{"formula": "amorphous InGaZnO₄ film surface with an areal OH density of 6.9/nm²", "case": "reaction HfCl4 → HfCl3* + Cl* at a full inhibitor layer of (dimethylamino)trimethylsilane (bound by SiMe3(NMe2) + H* → SiC3H9* + C2H7N; 3.4 per nm²), less one molecule per cell,, 1.16 nm² slab cell, gas phase at 10 Pa", "xc": "transition-state theory on rev-vdW-DF2//r2SCAN+rVV10", "remark": "not checked against measurements; from a constrained structure, not a true saddle; one patch of a glass that a learned potential made; the slab has a lower form; the top may be a constrained point on the way into the layer; with estimated vibrations", "Arrhenius activation energy of the reaction from the adsorbed state (250 °C) [eV]": 0.26, "log10 of the rate constant of the reaction from the adsorbed state in s⁻¹ (250 °C)": 9.6, "log10 of the reverse rate constant in s⁻¹ (250 °C)": 0.4, "log10 of the forward rate per site in s⁻¹, ignoring the reverse reaction (250 °C)": 0.3}
{"formula": "amorphous SiO₂ film surface with an areal OH density of 4.1/nm²", "case": "reaction O-H* + Ru(tmm)(CO)3 → O-Ru(CO)3(tmm·H)* (Ru(tmm)(CO)3 = tricarbonyl(trimethylenemethane)ruthenium) at a full inhibitor layer of butanoic acid (bound by nPrCOOH + OH* → C4H7O2* + H2O; 3.4 per nm²), less one molecule per cell,, 1.45 nm² slab cell, gas phase at 10 Pa", "xc": "transition-state theory on ωB97M-V//r2SCAN+rVV10", "remark": "not checked against measurements; an unconfirmed saddle; one patch of a glass that a learned potential made; the product can fall back, so it assumes a further step that takes 1 s; the slab has a lower form; with estimated vibrations", "log10 of the net rate per site in s⁻¹, ignoring competing reactions (150 °C)": -6.0, "log10 of the net rate per site in s⁻¹, ignoring competing reactions (250 °C)": -6.5, "log10 of the net rate per site in s⁻¹, ignoring competing reactions (350 °C)": -7.8}
{"formula": "fluorite-type cobalt disilicide", "sg": "Fm3̄m, cubic", "case": "O interstitial (Oᵢ), in the lowest-energy configuration along its migration path", "xc": "DFT-PBEsol", "remark": "not checked against measurements", "lowest principal value of the elastic dipole (positive if it expands the crystal) [eV]": 8.0, "middle principal value of the elastic dipole (positive if it expands the crystal) [eV]": 11.8, "highest principal value of the elastic dipole (positive if it expands the crystal) [eV]": 17.0}
{"formula": "reaction of adsorbed Al(CH₃)₃ with adsorbed MoO₂Cl₂ to form adsorbed Al(CH₃)₃Cl and MoO₂Cl on Mo(110)", "xc": "r2SCAN+rVV10//rev-vdW-DF2", "remark": "this method puts whole depositions too far uphill; a pose with a barely broken bond is lower", "reaction energy (each species adsorbed separately) [eV]": 0.95}